Calculated properties

We ran LDA on InSH (space group P-6m2) (on the lattice of ScSH) and found that its density of states within about 0.2 eV of the Fermi level is 0.295 states/eV per atom and its mean Fermi velocity is 5.716 10⁵ m/s.
We ran HISS on RuRh (space group P-6m2) and found that its density of states within about 0.2 eV of the Fermi level is 0.763 states/eV per atom and its mean Fermi velocity is 6.394 10⁵ m/s.
When Y$_2$CuGa (space group Fm-3m, #225) is calculated with r2SCAN, the density of states within about 0.2 eV of the Fermi level is 0.612 states/eV per atom, the mean Fermi velocity is 3.191 10⁵ m/s, the Drude plasma energy (mean over directions) is 3.201 eV and the resistivity times mean free path, ρλ (mean over directions) is 19.00 10⁻¹⁶ Ω m².
We ran HSE06 on VW$_2$CN$_2$ (space group C2, #5) and found that its density of states within about 0.2 eV of the Fermi level is 0.280 states/eV per atom, its shear modulus (Hill average) is 291.9 GPa, its Young's modulus (Hill average) is 708.2 GPa, its Poisson's ratio (Hill average) is 0.213, its longitudinal speed of sound in a polycrystal is 7.768 km/s and its transverse speed of sound in a polycrystal is 4.691 km/s.
We ran PBEsol on CaNi$_3$B (space group P4mm, #99) and found that its density of states within about 0.2 eV of the Fermi level is 0.495 states/eV per atom, its shear modulus (Hill average) is 51.82 GPa, its Young's modulus (Hill average) is 138.9 GPa, its elastic constant C11 is 223.4 GPa, its elastic constant C12 is 81.73 GPa and its elastic constant C13 is 120.6 GPa.
When Mo3Sn (space group P4/mmm) is calculated with PBEsol, the density of states within about 0.2 eV of the Fermi level is 1.078 states/eV per atom, the mean Fermi velocity is 3.731 10⁵ m/s, the Drude plasma energy (mean over directions) is 5.834 eV, the Drude plasma energy (in the basal plane) is 5.763 eV, the Drude plasma energy (along c) is 5.975 eV and the resistivity times mean free path, ρλ (mean over directions) is 6.760 10⁻¹⁶ Ω m².
We ran HSE12s on CuAl$_2$ (space group Cmmm, #65) and found that its density of states within about 0.2 eV of the Fermi level is 0.294 states/eV per atom.
We ran OFR2 on HfTi$_3$Zn$_2$ (space group P4mm, #99) (on the lattice of HfTi3Cu2) and found that its density of states within about 0.2 eV of the Fermi level is 0.913 states/eV per atom.